Computed values

compound	symmetry	theory	result
Mg2PdO4	Cmmm	DFT (r2SCAN)	lowest optical phonon at the zone centre (negative if imaginary) 169.2 cm⁻¹; mean lattice thermal conductivity at 300 K 25.52 W/(m K); mean lattice thermal conductivity at 300 K with a single isotope of each element 27.01 W/(m K)
triclinic ZnInGaTe3S	No. 1	DFT-PBEsol	volume 28.8 Å³ per atom